Computed values

Vanadium at the Si position in 3C-silicon carbide [F$\bar{4}$3m] (q = +1, defect density 1×10²⁰ cm⁻³, without phonon-carrier scattering) was studied in HSE06 (partly with r²SCAN force constants) + T-matrix and Boltzmann transport (remark: the same calculation in r2SCAN missed its lab check on dopants that give free carriers; the defect's scattering is probably a little low; may not be converged in the phonon mesh; from a small supercell, whose images affect the defect strongly), where its lattice thermal conductivity at 300 K (free paths limited by boundaries to 20 nm) equals 31.8 W/(m K), its lattice thermal conductivity at 300 K (free paths limited by boundaries to 100 nm) equals 74.2 W/(m K) and its lattice thermal conductivity at 300 K (free paths limited by boundaries to 1000 nm) equals 145 W/(m K).